Simulation summary

- YbAl2C2 (P-3m1): r2SCAN meta-GGA atomic volume 12.6 Å³/atom
- PtAu2Zn8 (C2/m): r2SCAN meta-GGA shortest Zn–Zn distance 2.50 Å, first-neighbor distance r(Pt–Zn) 2.52 Å, first-neighbor distance r(Au–Zn) 2.53 Å
- La2YNi4Ga2 (C2/m): r2SCAN meta-GGA principal EFG component V_zz at the Ga site 9.00 ×10²¹ V/m², (V_xx − V_yy)/V_zz at the Ga site 0.24, absolute value of the nuclear quadrupole coupling constant of gallium 37.2 MHz, highest NQR transition frequency for Ga 18.8 MHz
- Au5Sn6 (C2/m): r2SCAN meta-GGA Au 5d electron count per atom (filled states) 9.6, occupied Au 5d band centre relative to E_F -5.06 eV, Sn 5s electron count per atom (filled states) 1.7, occupied Sn 5s band centre relative to E_F -6.95 eV, Sn 5p electron count per atom (filled states) 2.5, occupied Sn 5p band centre relative to E_F -3.33 eV
- La3IrAu (P-1): r2SCAN meta-GGA formation enthalpy -0.72 eV atom⁻¹
- KAg2FeV2O8 (P-3): r2SCAN+U dE_g/dP -11.2 meV/GPa, calculated dE_g/d ln V 0.96 eV, calculated rate of change of the minimum vertical gap with the natural logarithm of volume 0.86 eV, relative change in magnetic moment per unit volumetric strain, (dM/M)/(dV/V) 0.03, bulk modulus (K) 85.6 GPa
- ZrTe2 (zirconium ditelluride) (C2/m): r2SCAN+rVV10 interband ε_2 averaged over 800–2500 nm 10
- Ca2Cu2Ag (C2/c): r2SCAN meta-GGA plasma frequency 3.79 eV, square root of the mean-square Fermi velocity 5.44 ×10⁵ m/s, figure of merit ρ_0λ 20.1 ×10⁻¹⁶ Ω m², smallest intraband plasma frequency 3.67 eV, ħω_p (max) 3.95 eV, ρλ product along the best axis 18.9 ×10⁻¹⁶ Ω m²
- GaHfMoO6 (P42nm): r2SCAN+U first-neighbor distance r(Mo–O) 1.93 Å, first-neighbor distance r(Ga–O) 1.96 Å, first-neighbor distance r(Hf–O) 2.05 Å
- BaSrSbI (R3m): HSE06 hybrid DFT calculated minimum direct energy gap 1.93 eV, calculated energy gap including spin-orbit interaction 1.61 eV, calculated smallest same-k valence-to-conduction gap with SOC 1.88 eV
- Pa2SeCl8 (C2/m): r2SCAN+rVV10 avg. Bader vol. (Pa) 18.5 Å3, avg. Bader vol. (Se) 43.0 Å3, avg. Bader vol. (Cl) 33.0 Å3
- YRhAg2 (P4/mmm): r2SCAN meta-GGA atomic volume 18.3 Å³/atom